First-principles data

According to SevenNet-l3i5 (machine-learned potential), Ti₄Hf₄C₅ (C2/m) has a volume of 14.0 Å³ per atom.
At the DFT (PBEsol) level, a neutral titanium-on-indium antisite (Ti_{In}) in AlInTi₄C₂ (P-6m2) ((0001) biaxial strain ε = -1.5%, 32-atom cell, relative to the pure elements) shows a formation energy of 1.04 eV.
At the PET-OMat-S (machine-learned potential) level, ReNbSi₄(100) (C2/m) (d_slab = 11.9 Å) shows a surface energy of 1.81 J/m².
According to DFT (r2SCAN), the (110) surface of rock-salt PbSe (Fm-3m) (19.2 Å film) has an electron affinity of 4.10 eV. Measurements on PbSe (Fm-3m) find an electron affinity of 4.2 eV.
According to DFT (PBEsol), Rh2O3(II)-type In₂O₃(100) (d_slab = 15.9 Å) has an electron affinity of 4.92 eV. Experiment gives In2O3 (Ia-3) an electron affinity of 4.3 eV.
According to DFT-LDA, Heusler Ni₂MnGe(110) (Fm-3m) (d_slab = 8.1 Å) has a work function of 4.47 eV.
According to PET-OMAD-S (machine-learned potential), NbZrCN(11-20) (P3m1) (d_slab = 7.8 Å) has a surface energy of 3.05 J/m².
According to DFT (PBE), AgNaCO₃ (P6₃/mmc) has a formation energy of -1.22 eV per atom.
According to DFT (r2SCAN), As substituting for S in a sheet of TiSnSSe3 (1 in 6) (remark: doubtful) has a work function of 5.45 eV.
At the DFT (PBEsol) level, a neutral aluminum-on-indium antisite (Al_{In}) in AlInPSb (P3m1) (pure-element reservoirs, 36-atom supercell) shows a formation energy of -0.32 eV.
According to RPBE, SnTiSr₂O₆ (Fm-3m) has a calculated band gap of 3.19 eV.
According to PBE+D3(BJ), a neutral S-on-Ta antisite in MoTaS2Se2 (P3m1) (24-atom cell) has a mean outward shift of the defect site's first shell of neighbours of 0.101 Å and a largest shift of a host atom of 0.258 Å.
At the MACE-MPA-0 (machine-learned potential) level, a neutral magnesium-on-zinc antisite (Mg_{Zn}) (site 1 of 5) in Zn₅MgO₆ (P3m1) (pure-element reservoirs, 36-atom supercell) shows a formation energy of -2.41 eV.
At the vdW-DF-C09 level, In substituting for Zn in ZnCr2S4 (I41/amd) (1 in 4) (remark: doubtful: the moment doesn't fit the electron count, so bands are partly filled on this k-mesh) shows a net spin moment of the cell of 23.11 μB and a largest spin moment on one atom of 2.962 μB.
At the RPBE level, orthorhombic ZrSrO₃(001) (Pnma) (d_slab = 5.8 Å) shows a calculated smallest direct gap of 3.683 eV.
At the WC level, the (11-20) surface of In2NP (P3m1) (5.8 Å film) shows an electron affinity of 4.61 eV.
According to SevenNet-l3i5 (machine-learned potential), Ge₂BiSbTe₅(010) (Cm) (d_slab = 12.1 Å) has a surface energy of 0.06 J/m².
According to MACE-MPA-0+D3(BJ) (machine-learned potential), ordered In₀.₈Ga₀.₂Sb (Cm) has a volume of 33.4 Å³ per atom.
At the PBE+D3(BJ) level, a two-dimensional crystal of 2H-SnS₂ (P-3m1) (4-layer-thick film) shows an electron affinity of 5.23 eV. When SnS2 (P-3m1) is measured, the electron affinity is 4.16 eV (single crystal, 300 K, slight surface contamination, possible band bending, XPS and IPES).
According to r2SCAN+rVV10, NiPtSi₂(010) (Pmc2₁) (d_slab = 17.3 Å) has a density of states within about 0.2 eV of the Fermi level of 0.412 states/eV per atom.
At the GW (G0W0@PBE) level, ferroelectric TaLiO₃ (R3c) shows a calculated band gap of 5.28 eV. Measurements on it find a band gap of 4.7 eV.
According to RPBE+D3, Al substituting for Mg (next to 1 S and 3 Te) in Mg3S2Te (P3m1) (1 in 12) (remark: doubtful) has a net spin moment of the cell of 0.100 μB and a largest spin moment on one atom of 0.007 μB.
At the r2SCAN+rVV10 level, HfGe5N4O6 (Cm) shows a volume of 11.1 Å³ per atom.
At the DFT (PBEsol) level, alpha-MoSi₂(001) (d_slab = 11.7 Å) shows a surface energy of 2.63 J/m².